[r2SCAN meta-GGA] MoN (P63/mmc): cell parameter a = 2.850 Å, lattice constant c = 11.40 Å
[DFT (PBEsol)] Zr3Nb2Ga3 (No. 193): cell parameter a = 7.930 Å, lattice constant c = 5.392 Å
[DFT (PBE)] Mo2N (No. 194): cell parameter a = 2.871 Å, lattice constant c = 10.22 Å, crystallographic density Dx = 9.377 g/cm^3, mean nearest-neighbor separation = 2.172 Å, shortest interatomic distance d_min = 2.172 Å [experiment: Mo2N (phase not stated): density = 9.46 g/cm³]
[DFT (PBEsol)] Au5InSn6 (No. 12), lead-on-tin substitution (next to 6 Au), with 16.7% lead: cell parameter a = 23.11 Å, lattice constant b = 4.449 Å, lattice constant c = 5.567 Å, average distance from the impurity site to the 6 nearest atoms = 2.942 Å, ΔV/V (per-atom volumes) = 1.582 %
[rev-vdW-DF2] NbHfTe4 (No. 187), arsenic-on-tellurium substitution (next to 3 Nb), with 6.25% arsenic: cell parameter a = 3.787 Å, lattice constant c = 13.91 Å, average distance from the impurity site to the 3 nearest atoms = 2.631 Å, ΔV/V (per-atom volumes) = 0.936 %
[DFT (PBEsol)] SnC (I-4m2), Ga substituting for Sn, under -1.5% of biaxial strain in the (001) plane, 1 in 16: cell parameter a = 3.502 Å, lattice constant c = 5.079 Å, ΔV/V (per-atom volumes) = -0.895 %
[DFT (PBE)] ordered GaP0.75As0.25 (No. 156), selenium-on-arsenic substitution, sublattice concentration 1/4: cell parameter a = 3.946 Å, lattice constant c = 12.92 Å, average distance from the impurity site to the 4 nearest atoms = 2.570 Å, ΔV/V (per-atom volumes) = 1.092 %
[DFT (PBEsol)] Ga6P5As (No. 156), germanium-on-phosphorus substitution (site 1 of 5), sublattice concentration 1/15: cell parameter a = 3.881 Å, lattice constant c = 18.98 Å, average distance from the impurity site to the 4 nearest atoms = 2.402 Å, ΔV/V (per-atom volumes) = 0.686 %
[rev-vdW-DF2] WTaSe3Te (No. 156), antimony-on-tungsten substitution, sublattice concentration 1/4: cell parameter a = 3.493 Å, lattice constant c = 13.12 Å, average distance from the impurity site to the 6 nearest atoms = 2.879 Å, ΔV/V (per-atom volumes) = 3.017 %
[DFT (PBEsol)] CsCl-type TiFe, cobalt-on-iron substitution, with 25% cobalt: cell parameter a = 2.926 Å, average distance from the impurity site to the 8 nearest atoms = 2.534 Å, ΔV/V (per-atom volumes) = 0.537 %
[DFT (PBE)] Hf5C2N3 (No. 12), sulfur-on-nitrogen substitution (site 2 of 2), sublattice concentration 1/9: cell parameter a = 5.686 Å, lattice constant b = 3.281 Å, lattice constant c = 13.53 Å, average distance from the impurity site to the 6 nearest atoms = 2.509 Å, ΔV/V (per-atom volumes) = 3.116 %
[DFT (PBE)] CaMn2Sb2 (P-3m1), Bi substituting for Sb, 1 in 12: cell parameter a = 4.466 Å, lattice constant c = 7.480 Å, average distance from the impurity site to the 4 nearest atoms = 2.799 Å, ΔV/V (per-atom volumes) = 0.663 %
[DFT (PBEsol)] Sc2InN3 (No. 12): cell parameter a = 10.54 Å, lattice constant b = 3.216 Å, lattice constant c = 9.062 Å, crystallographic density Dx = 5.888 g/cm^3, mean nearest-neighbor separation = 2.226 Å, lattice parameter β (conventional cell) = 115.0 deg
[r2SCAN meta-GGA] R-Nb2O5: cell parameter a = 12.90 Å, lattice constant b = 3.823 Å, lattice constant c = 3.976 Å, crystallographic density Dx = 4.501 g/cm^3, mean nearest-neighbor separation = 1.857 Å, lattice parameter β (conventional cell) = 90.71 deg [experiment: Nb2O5 (phase not stated): density = 4.47 g/cm³]
[DFT (PBEsol)] wurtzite AlN (P63mc), Cd substituting for Al, 1 in 18: cell parameter a = 3.136 Å, lattice constant c = 5.038 Å, average distance from the impurity site to the 4 nearest atoms = 2.164 Å, ΔV/V (per-atom volumes) = 2.571 %
[DFT (PBEsol)] HfTiN2 (P4/mmm): cell parameter a = 3.095 Å, lattice constant c = 4.362 Å, crystallographic density Dx = 10.11 g/cm^3, mean nearest-neighbor separation = 2.181 Å, shortest interatomic distance d_min = 2.181 Å
[DFT (PBEsol)] FeCoNi6 (No. 123): cell parameter a = 3.476 Å, lattice constant c = 6.964 Å
[DFT (PBEsol)] GaVSe4 (I-4): cell parameter a = 5.439 Å, lattice constant c = 10.18 Å
[PBE+D3(BJ)] LuScO2Br2 (P4mm): cell parameter a = 3.669 Å, lattice constant c = 8.273 Å, crystallographic density Dx = 6.140 g/cm^3, mean nearest-neighbor separation = 2.431 Å, average interlayer distance d = 8.273 Å
[PBE+D3(BJ)] ordered MoSe0.5S1.5 (No. 8): cell parameter a = 11.02 Å, lattice constant b = 6.364 Å, lattice constant c = 7.105 Å, crystallographic density Dx = 5.682 g/cm^3, mean nearest-neighbor separation = 2.419 Å, lattice parameter β (conventional cell) = 120.6 deg
[DFT (PBE)] ordered W0.25Mo0.75Co (No. 187), platinum-on-cobalt substitution (next to 6 Co, 3 Mo and 3 W), with 6.25% platinum (remark: doubtful): cell parameter a = 2.710 Å, lattice constant c = 16.93 Å, average distance from the impurity site to the 12 nearest atoms = 2.709 Å, ΔV/V (per-atom volumes) = 1.000 %
[DFT (PBE)] YSc2AlN4 (No. 10), zirconium-on-yttrium substitution, sublattice concentration 1/4: cell parameter a = 5.532 Å, lattice constant b = 3.192 Å, lattice constant c = 5.562 Å, average distance from the impurity site to the 6 nearest atoms = 2.232 Å, ΔV/V (per-atom volumes) = -1.695 %
[DFT (PBEsol)] C15 NbCr2 (No. 227), tantalum-on-niobium substitution, with 12.5% tantalum: cell parameter a = 6.863 Å, average distance from the impurity site to the 16 nearest atoms = 2.874 Å, ΔV/V (per-atom volumes) = -0.067 %
[DFT (PBEsol)] tetragonal GeO2, gallium-on-germanium substitution, sublattice concentration 1/8: cell parameter a = 4.446 Å, lattice constant c = 2.896 Å, average distance from the impurity site to the 6 nearest atoms = 1.953 Å, ΔV/V (per-atom volumes) = 1.245 %